According to scalar-relativistic r2SCAN, a single gas-phase pair of neutral Rb and Rh atoms (pair energy minus the sum of the isolated-atom energies, lowest state found) (remark: not checked against measurements) has a V(r = 0.7 Å) of 815.8 eV, a V(r = 0.8 Å) of 502.3 eV, a V(r = 0.9 Å) of 306.9 eV, a V(r = 1 Å) of 187.2 eV, a V(r = 1.1 Å) of 115.5 eV and a V(r = 1.2 Å) of 71.92 eV.
At the scalar-relativistic Hartree-Fock level, a single gas-phase pair of neutral V and Cr atoms (pair energy minus the sum of the isolated-atom energies, lowest state found) (remark: not checked against measurements) shows a V(r = 1.8 Å) of 3.856 eV.